Calculations on SiGe7 (P-43m) (+2% biaxial strain in the (110) plane, other dimensions held) with GFN1-xTB (tight binding) yield a wavenumber of the lowest-lying optical phonon at the Brillouin zone centre (negative if imaginary) of 68.18 cm^-1.